At the DFT-HSE06 level, CsPN2 (Fd-3m) shows a theoretical density of 5.851 g/cc, an average nearest-neighbour interatomic distance of 2.017 angstrom, a lattice parameter along the a axis of 7.581 angstrom and an average nearest-neighbor distance at the 20-coordinate Cs site of 3.199 angstrom.